First-principles data

According to r²SCAN, Rb₃TaSeTe₃ (space group R3m, No. 160) has an electron effective mass m* of 1.00 m₀.
According to HSE06+D3, C₃H₉ISn (space group P2₁/m, No. 11) has an electron effective mass m* of 0.89 m₀.
According to MS2, WMo3S2Te6 (space group Imm2) (+0.5% biaxial strain in the (010) plane) has an electron effective mass m* of 0.59 m₀.
At the r²SCAN level, rhombohedral bismuth ferrite ((11-20)-plane biaxial strain: +1%) shows an electron effective mass m* of 4.21 m₀.
At the GGA-PBEsol level, ilmenite-type magnesium metagermanate (space group R-3, No. 148) (uniaxial [1-100] strain of -1.5%, laterally clamped) shows an electron effective mass m* of 0.34 m₀.
According to BEEF-vdW, PtTl₂F₆ (space group P-3m1, No. 164) has an electron effective mass m* of 2.17 m₀.
According to TASK, Cs₂SI₂Br₄ (space group I4/mmm, No. 139) has an electron effective mass m* of 0.55 m₀.
At the rVV10 level, C₁₆H₂₂N₂O₄S (space group P1, No. 1) (at a pressure of 2 GPa) shows an electron effective mass m* of 1.01 m₀.
At the GGA-PBEsol level, CsInCdCl6 (space group P312) shows an electron effective mass m* of 0.64 m₀.
According to rev-vdW-DF2, SOCl2 (space group P21/c) (remark: doubtful) has an electron effective mass m* of 3.48 m₀.
At the HSE level, AgGaS2 (space group P3m1) (-3% uniaxial strain along [11-20]) (remark: doubtful: the cells may differ in a second way, such as a distortion that only some of them made, so their differences needn't come from the stated change) shows an electron effective mass m* of 0.17 m₀.
At the DFT-LDA level, CuAuAl₂Se₄ (space group I-4, No. 82) (at a pressure of 2 GPa) shows an electron effective mass m* of 0.08 m₀.